* Pt3Si2 (space group I4/mmm): r2SCAN crystallographic density Dx 14.75 g/cm^3, E_hull (compound itself excluded from the hull) 387 meV atom⁻¹, E_coh 5.63 eV per atom, total DOS at the Fermi energy 0.28 per eV per atom
* (001)-oriented Nb2CuTe4 surface (space group Pm): r2SCAN+rVV10 surface formation energy 0.47 J m-2
* (10-11)-oriented Co9ZrSc2 surface (space group R-3m): r2SCAN work function φ 3.40 eV
* TiW2Re (space group F-43m): r2SCAN modulus of elasticity in shear 122 GPa, E 320 GPa
* (10-11)-oriented Mo3S3Br surface (space group R-3): r2SCAN work function φ 5.19 eV
* MnFeGa (space group P3m1): r2SCAN magnetization M 1.99 μB/atom
* Cu4Sc3Si4 (space group Immm): r2SCAN with the coupling to phonons Sommerfeld coefficient γ (r2SCAN, SOC-corrected where applicable) 5.77 mJ/(mol K²)
* AuPO4 (space group C2/c): HSE06 theoretical direct gap Eg^dir 3.64 eV